Simulation summary

Within MACE-MPA-0 (machine-learned potential), Y4AsBiSb2 (space group Cmmm, no. 65) (ε_biax = -2.4% in the (001) plane) is found to have an average volume per atom of 28.2 Å³ per atom. Within r2SCAN+rVV10, SnPtGe (space group F-43m, no. 216) is found to have an average DOS within approximately ±0.2 eV of the Fermi level of 0.353 states/eV per atom and an average Fermi velocity of 8.255 10⁵ m/s.